Simulation summary

compound & symmetry & case & method & result \\
\hline
Pb5SnSe6 & P2/m, No. 10 & (010) biaxial strain, ε∥ = +1.6%, ε⊥ = 0 & r²SCAN & mean distance to the closest neighbouring atom 3.093 Å; minimum first-shell distance around Sn 3.063 Å; longest Sn–neighbour distance in the first coordination sphere 3.088 Å \\
SnPbSi14 & P-42m, No. 111 & at the lattice parameters of SnGeSi14 & LDA & mean distance to the closest neighbouring atom 2.354 Å; average nearest-neighbor distance at the 4-coordinate Pb site 2.525 Å \\
WCrS2Se2 & P3m1 & +2.25% shear strain between [11-20] and [0001] & rev-vdW-DF2 & mean distance to the closest neighbouring atom 2.402 Å; minimum first-shell distance around S 2.314 Å; longest S–neighbour distance in the first coordination sphere 2.413 Å \\
HfZrTa2Te8 & P2/m & +2.4% uniaxial strain along [010], other dimensions held & r2SCAN+D3(BJ) & mean distance to the closest neighbouring atom 2.836 Å; minimum first-shell distance around Hf 2.852 Å; longest Hf–neighbour distance in the first coordination sphere 2.869 Å \\
ScPbAsBr2 & P-6m2, No. 187 & at the lattice parameters of ScPbPBr2 & r2SCAN+rVV10 & mean distance to the closest neighbouring atom 2.827 Å; average nearest-neighbor distance at the 3-coordinate As site 2.457 Å \\
YCd2 & P6/mmm, No. 191 & (11-20) biaxial strain, ε∥ = +4.5%, ε⊥ = 0 & GGA-PBE & mean distance to the closest neighbouring atom 3.062 Å; minimum first-shell distance around Y 3.406 Å; longest Y–neighbour distance in the first coordination sphere 3.656 Å \\
B2 NiMn & - & uniaxial [111] strain of -4.5%, laterally clamped & GGA-PBEsol & mean distance to the closest neighbouring atom 2.377 Å; minimum first-shell distance around Ni 2.377 Å; longest Ni–neighbour distance in the first coordination sphere 2.477 Å \\
wurtzite GaN & P63mc & +2.4% biaxial strain in the (11-20) plane, other dimensions held & GGA-PBEsol & mean distance to the closest neighbouring atom 1.971 Å; minimum first-shell distance around N 1.971 Å; longest N–neighbour distance in the first coordination sphere 1.992 Å \\
SnCdO2 & P2_1/m, No. 11 & at the lattice parameters of SnZnO2 & PBE+D3(BJ) & mean distance to the closest neighbouring atom 2.079 Å; average nearest-neighbor distance at the 4-coordinate Cd site 2.236 Å \\
Zr2Si3C3Sn2 & P3m1, No. 156 & at the lattice parameters of Ge2Si3C3Sn2 & rev-vdW-DF2 & mean distance to the closest neighbouring atom 2.114 Å; average distance from the Zr site to its first coordination shell 2.737 Å \\
NiSe2 & Pa-3 & +3% biaxial strain in the (111) plane, other dimensions held & GGA-PBEsol & mean distance to the closest neighbouring atom 2.457 Å; minimum first-shell distance around Se 2.448 Å; longest Se–neighbour distance in the first coordination sphere 2.553 Å \\
Co2PBr & P-6m2, No. 187 & (0001) biaxial strain, ε∥ = -1.5%, ε⊥ = 0 & GGA-PBE & mean distance to the closest neighbouring atom 2.332 Å; minimum first-shell distance around Br 2.678 Å; longest Br–neighbour distance in the first coordination sphere 2.678 Å \\
cubic pyrochlore Pb2Nb2O7 & - & (001) biaxial strain, ε∥ = -2.4%, ε⊥ = 0 & GGA-PBE & mean distance to the closest neighbouring atom 2.075 Å; minimum first-shell distance around Nb 1.982 Å; longest Nb–neighbour distance in the first coordination sphere 1.998 Å \\
Cu2InAlO4 & P-3m1 & on the lattice of Cu2InGaO4 & GGA-PBE & mean distance to the closest neighbouring atom 1.940 Å; average nearest-neighbor distance at the 6-coordinate Al site 2.050 Å \\
ZrVN2 & P-6m2 & on the lattice of ZrTiN2 & GGA-PBE & mean distance to the closest neighbouring atom 2.189 Å; average nearest-neighbor distance at the 6-coordinate V site 2.160 Å \\
MgYAuCd & F-43m & on the lattice of MgYAuIn & GGA-PBE & mean distance to the closest neighbouring atom 3.077 Å; average nearest-neighbor distance at the 8-coordinate Cd site 3.077 Å \\